DFT results

With hybrid DFT (HSE06), we obtain for a substitutional manganese impurity at the silicon site in 3C-carborundum (F-43m) (3C polytype, charge -2, spin 5/2, about Td symmetry, nucleus: Mn with 4 C at 2.06 Å, part of the defect and with the most spin) (remark: transition-metal guests' couplings missed their lab check; the orbital term is left out, and may be large) an A_iso(⁵⁵Mn) of -73.8 MHz and a ⁵⁵Mn anisotropic hyperfine coupling b (A∥ = a + 2b) of 0.00 MHz. Calculations on Mn on Si's site in Si2N2O (Cmc21) (charge -2, spin 5/2, about C1 symmetry, nucleus: Mn with 1 O at 1.92 Å and 3 N at 1.99 to 2.02 Å, part of the defect and with the most spin) with hybrid DFT (HSE06) (remark: transition-metal guests' couplings missed their lab check; the orbital term is left out, and may be large) yield an A_iso(⁵⁵Mn) of -119 MHz and a ⁵⁵Mn anisotropic hyperfine coupling b (A∥ = a + 2b) of 1.21 MHz. With hybrid DFT (HSE06), we obtain for a manganese–vacancy defect pair (Mn_Ga–V_Ga) in alpha-gallium(III) nitride (charge 0, spin 5/2, about Cs symmetry, nucleus: Mn with 4 N at 1.72 to 1.98 Å, part of the defect and with the most spin) (remark: transition-metal guests' couplings missed their lab check; may be spin-contaminated; the orbital term is left out, and may be large) an A_iso(⁵⁵Mn) of -61.2 MHz and a ⁵⁵Mn anisotropic hyperfine coupling b (A∥ = a + 2b) of -31.6 MHz. With DD-PBE0 on HSE06 geometries, we obtain for a substitutional manganese impurity at the gallium site in cubic gallium(III) arsenide (charge -1, spin 5/2, about Td symmetry, nucleus: Mn with 4 As at 2.51 Å, part of the defect and with the most spin) (remark: transition-metal guests' couplings missed their lab check; the orbital term is left out, and may be large) an A_iso(⁵⁵Mn) of -54.8 MHz and a ⁵⁵Mn anisotropic hyperfine coupling b (A∥ = a + 2b) of 0.00 MHz.